Q: What does LDA give for BaCu2SiTe3Se (space group Cm)?
A: The directional harmonic mean hole mass ⟨1/mh*⟩⁻¹ is 0.458 mₑ.

Q: What does r2SCAN give for YSc2InN4 (yttrium scandium indium nitride) (space group R3m)?
A: The computed E_gap is 1.14 eV.

Task: estimate the PBEsol result for CuGa2PSe2 (space group I-4m2).
Answer: second-order elastic constant C33 107.5 GPa, second-order elastic constant C44 47.22 GPa, Poisson's ratio (Voigt–Reuss–Hill average) 0.293, vL (polycrystal) 4.885 km s⁻¹, transverse sound velocity vt of the polycrystalline aggregate 2.641 km s⁻¹ and elastic Debye temperature θD 318.0 K

Q: What does PBEsol give for K2InBiCl6 (space group R3) (+2.25% shear strain between [11-20] and [0001])?
A: The strain energy is 0.398 meV atom⁻¹ and the shear stress σs is 0.172 GPa.